Calculated properties

Crystal & Space group & System & Method & Remark & Result \\
\hline
Sr$_{2}$Pd$_{5}$Au$_{5}$ & Pmmm, no. 47 & calcium-for-strontium substitution (next to 6 Au and 12 Pd), 1 out of 4 & HSE06 & - & density of states within about 0.4 eV of the Fermi energy 0.266 states/eV per atom \\
WMoSTe$_{3}$ & Cm, no. 8 & arsenic-for-tellurium substitution (site 1 of 3), 1 out of 12 & HSE06 & doubtful & total spin moment m$_{s}$ of the cell 0.250 μ_B; largest single-site spin moment (m$_{max}$) 0.091 μ_B \\
Hf$_{3}$Ru$_{2}$Pd & - & (101)-cut slab, t$_{film}$ ≈ 12 Å, surface ∥ parent {310}_cubic, outermost Ru → Fe & PBEsol & - & electron work function 3.83 eV \\
Ti$_{2}$WCuAl$_{8}$ & Amm2, no. 38 & silicon-for-aluminum substitution (next to 6 Al, 2 Cu, 2 Ti and 2 W), 1 out of 24 & r²SCAN & - & density of states within about 0.4 eV of the Fermi energy 0.424 states/eV per atom \\
(010) BaSnS$_{3}$ surface & Pnma, no. 62 & t$_{film}$ = 7.9 Å & r2SCAN+D3(BJ) & - & VBM depth below vacuum 5.60 eV \\
(110) Ru$_{2}$NiGeSi$_{2}$ surface & P4/mmm, no. 123 & t$_{film}$ = 4.2 Å & PBEsol & - & density of states within about 0.2 eV of the Fermi energy 0.507 states/eV per atom \\
LiScTl2F6 & Fm-3m & neutral Tl interstitial, 40-atom cell, from the pure elements & MACE-MPA-0 (machine-learned potential) & - & formation enthalpy 2.60 eV \\
Ta$_{4}$NbPt & Amm2, no. 38 & - & MACE-MPA-0 (machine-learned potential) & - & Hill shear modulus 65.66 GPa; Hill-averaged Young's modulus 179.4 GPa; highest zone-center phonon frequency of the computed cell 203.1 cm^-1; Voigt-Reuss-Hill Poisson ratio ν$_{VRH}$ 0.366; longitudinal sound velocity v$_{l}$ (polycrystalline) 4.445 km s⁻¹; aggregate shear-wave velocity V$_{S}$ 2.042 km s⁻¹ \\
(100) Zr$_{3}$Cr$_{2}$N$_{5}$ surface & C2/m, no. 12 & t$_{film}$ = 8.8 Å & HSE12s & - & electron work function 4.33 eV \\
Al$_{3}$N$_{2}$As & P6$_{3}$mc, no. 186 & - & PBEsol & - & density of states within about 0.4 eV of the Fermi energy 0.164 states/eV per atom \\
InGa3P2As2 & Cm & (010) surface, 10.0 Å film & BLYP+D3 & - & VBM depth below vacuum 4.76 eV \\
(110) Pt$_{2}$Ag$_{3}$ surface & P4$_{2}$/m, no. 84 & t$_{film}$ = 8.9 Å & r²SCAN & - & electron work function 4.69 eV \\
Pt & P63/mmc & (10-10) surface, 9.5 Å film & HSE06 & - & density of states within about 0.4 eV of the Fermi energy 0.886 states/eV per atom \\
In4GaN5 & Imm2 & (100) surface, 6.9 Å film & rev-vdW-DF2 & - & VBM depth below vacuum 5.47 eV \\
(100) BaCaCdAs$_{2}$ surface & Cmc2$_{1}$, no. 36 & t$_{film}$ = 4.4 Å & LDA & - & EA 2.15 eV \\
(100) SrCa$_{2}$Cu$_{9}$ surface & C2/m, no. 12 & t$_{film}$ = 8.4 Å & PBEsol & - & calculated VBM–CBM gap 0.00 eV \\